DFT results

## SrZnSb2 in P4/nmm, K_Sr center, 1/8 substitution
MS1 results
remark: doubtful: it includes the strain energy of another functional's geometry
substitution energy E_sub: 1.5 eV

## ZrTa3C4 in Pmmm, Hf_Zr center, 1/4 substitution
DFT-PBEsol results
substitution energy E_sub: -0.2 eV